First-principles data

[RPBE at r2SCAN's lattice] gallium monoarsenide, interstitial H atom (H_i), q = -1, C3v: defect bond length d_H-Ga from a single-k-point calculation in the 64-site supercell = 1.671 angstrom